Within optB86b-vdW, Y<sub>6</sub>NiSi<sub>2</sub> (P-62m, #189) is found to have a density of electronic states g(E) within roughly 0.4 eV on either side of the Fermi level of 1.246 states/eV per atom.
Within DD-r²SCANH, a molybdenum dopant on an aluminum site (Mo<sub>Al</sub>) in Rh2O3(II)-type alumina (12.5% Mo) is found to have a calculated widest gap in the density of states around E<sub>F</sub> of 5.819 eV, a calculated HOMO-LUMO energy gap ΔE<sub>HL</sub> of 5.819 eV and a net spin magnetic moment per cell of 3 Bohr magnetons. Measurements on undoped Al2O3 (phase not stated) find a band gap of 8.8 eV (direct).